DFT results

According to PET-OMat-S (machine-learned potential), CaY2Au2CuIn3 in No. 38 has a Hill-averaged shear modulus G_H of 36.23 GPa, a polycrystalline Young's modulus (Hill) of 92.54 GPa, a Poisson's ratio ν_H in the Hill approximation of 0.277, a longitudinal acoustic velocity (polycrystalline average) of 3.763 km s⁻¹, a transverse wave speed c_T in a polycrystalline solid of 2.089 km s⁻¹ and an elastic Debye temperature θ_D of 244.8 K.
At the PET-OMAD-S (machine-learned potential) level, WSO2 in No. 123 shows a Hill-averaged shear modulus G_H of 95.12 GPa, a polycrystalline Young's modulus (Hill) of 242.0 GPa, a Poisson's ratio ν_H in the Hill approximation of 0.272, a longitudinal acoustic velocity (polycrystalline average) of 7.058 km s⁻¹, a transverse wave speed c_T in a polycrystalline solid of 3.951 km s⁻¹ and an elastic Debye temperature θ_D of 510.3 K.
At the EAM (force field) level, Fe5Co in No. 10 shows a Hill-averaged shear modulus G_H of 76.85 GPa, a polycrystalline Young's modulus (Hill) of 201.4 GPa, a Poisson's ratio ν_H in the Hill approximation of 0.310, a longitudinal acoustic velocity (polycrystalline average) of 5.885 km s⁻¹, a transverse wave speed c_T in a polycrystalline solid of 3.087 km s⁻¹ and an elastic Debye temperature θ_D of 454.0 K.
At the MACE-MPA-0+D3(BJ) (machine-learned potential) level, YTaN2O in No. 46 shows a Hill-averaged shear modulus G_H of 110.8 GPa, a polycrystalline Young's modulus (Hill) of 286.1 GPa, a Poisson's ratio ν_H in the Hill approximation of 0.292, a longitudinal acoustic velocity (polycrystalline average) of 6.720 km s⁻¹, a transverse wave speed c_T in a polycrystalline solid of 3.643 km s⁻¹ and an elastic Debye temperature θ_D of 521.6 K.
According to PET-OMat-S (machine-learned potential), MoCoSi in F-43m has a Hill-averaged shear modulus G_H of 66.32 GPa, a polycrystalline Young's modulus (Hill) of 176.8 GPa, an elastic constant C11 of 268.3 GPa, an elastic constant C12 of 130.8 GPa, an elastic constant C44 of 64.75 GPa and a Poisson's ratio ν_H in the Hill approximation of 0.333.
At the PET-OMAD-S (machine-learned potential) level, RuPdSb in F-43m shows a Hill-averaged shear modulus G_H of 53.31 GPa, a polycrystalline Young's modulus (Hill) of 144.1 GPa, an elastic constant C11 of 236.7 GPa, an elastic constant C12 of 123.8 GPa, an elastic constant C44 of 51.29 GPa and a Poisson's ratio ν_H in the Hill approximation of 0.351.
At the EAM (force field) level, Fe5Pt2PdNi2 in No. 47 shows a Hill-averaged shear modulus G_H of 47.65 GPa, a polycrystalline Young's modulus (Hill) of 130.4 GPa, a Poisson's ratio ν_H in the Hill approximation of 0.368, a longitudinal acoustic velocity (polycrystalline average) of 4.341 km s⁻¹, a transverse wave speed c_T in a polycrystalline solid of 1.983 km s⁻¹ and an elastic Debye temperature θ_D of 288.7 K.
According to PET-OMAD-S (machine-learned potential), Na2CdSiSe2S2 in No. 5 has a Hill-averaged shear modulus G_H of 14.69 GPa, a polycrystalline Young's modulus (Hill) of 37.71 GPa, an ω_max(Γ) of the simulation cell of 489.1 cm⁻¹, a formation energy referenced to the I-42m phases of Na2CdSiSe4 and Na2CdSiS4 of 3.459 meV atom⁻¹, a Poisson's ratio ν_H in the Hill approximation of 0.284 and a longitudinal acoustic velocity (polycrystalline average) of 3.534 km s⁻¹.
According to PET-OMat-S (machine-learned potential), Ca3Pd2Ag in No. 123 has a Hill-averaged shear modulus G_H of 19.60 GPa, a polycrystalline Young's modulus (Hill) of 51.49 GPa, an elastic constant C11 of 68.84 GPa, an elastic constant C12 of 37.56 GPa, an elastic constant C13 of 34.24 GPa and an elastic constant C33 of 65.44 GPa.
According to Stillinger-Weber (force field), CdZnHg2Se3Te in No. 8 has a Hill-averaged shear modulus G_H of 22.94 GPa, a polycrystalline Young's modulus (Hill) of 60.33 GPa, an ω_max(Γ) of the simulation cell of 289.4 cm⁻¹, a formation energy referenced to the R3m phases of CdHg3Se3Te and CdZn3Se3Te of 4.425 meV atom⁻¹, a Poisson's ratio ν_H in the Hill approximation of 0.315 and a longitudinal acoustic velocity (polycrystalline average) of 3.485 km s⁻¹.
According to PET-OMAD-S (machine-learned potential), WS3 in P4/nmm has a Hill-averaged shear modulus G_H of 12.16 GPa, a polycrystalline Young's modulus (Hill) of 31.14 GPa, an elastic constant C11 of 87.16 GPa, an elastic constant C12 of 58.65 GPa, an elastic constant C13 of 8.79 GPa and an elastic constant C33 of 9.98 GPa.
According to SevenNet-l3i5 (machine-learned potential), ordered Sr0.25Ca0.75Cu in No. 156 has a Hill-averaged shear modulus G_H of 9.73 GPa, a polycrystalline Young's modulus (Hill) of 25.74 GPa, an elastic constant C11 of 54.69 GPa, an elastic constant C12 of 34.44 GPa, an elastic constant C13 of 11.17 GPa and an elastic constant C33 of 24.57 GPa.
At the MACE-MPA-0 (machine-learned potential) level, Ba6ZnHg2In3 in No. 71 shows a Hill-averaged shear modulus G_H of 16.70 GPa, a polycrystalline Young's modulus (Hill) of 41.21 GPa, an ω_max(Γ) of the simulation cell of 84.44 cm⁻¹, a formation energy referenced to the Fm-3m phases of Ba2ZnIn and Ba2HgIn of 0.965 meV atom⁻¹, a Poisson's ratio ν_H in the Hill approximation of 0.234 and a longitudinal acoustic velocity (polycrystalline average) of 2.829 km s⁻¹.
According to DFT (PBEsol), In2Ga3As3Sb2 in Cm has a Hill-averaged shear modulus G_H of 30.34 GPa, a polycrystalline Young's modulus (Hill) of 76.96 GPa, a Poisson's ratio ν_H in the Hill approximation of 0.268, a hardness (Vickers, empirical estimate) of 4.581 GPa, a longitudinal acoustic velocity (polycrystalline average) of 4.149 km s⁻¹ and a transverse wave speed c_T in a polycrystalline solid of 2.335 km s⁻¹.
At the PET-OMAD-S (machine-learned potential) level, ZrAgAl in No. 107 shows a Hill-averaged shear modulus G_H of 46.99 GPa, a polycrystalline Young's modulus (Hill) of 122.9 GPa, an elastic constant C11 of 146.1 GPa, an elastic constant C12 of 79.55 GPa, an elastic constant C13 of 91.45 GPa and an elastic constant C33 of 145.0 GPa.
At the EAM (force field) level, Pd3Pt3CoAl2 in Cm (remark: doubtful: it relaxed to a cell whose proportions differ from the given one's by over 8%) shows a Hill-averaged shear modulus G_H of 61.47 GPa, a polycrystalline Young's modulus (Hill) of 168.3 GPa, an ω_max(Γ) of the simulation cell of 302.9 cm⁻¹, a Poisson's ratio ν_H in the Hill approximation of 0.369, a longitudinal acoustic velocity (polycrystalline average) of 4.789 km s⁻¹ and a transverse wave speed c_T in a polycrystalline solid of 2.180 km s⁻¹.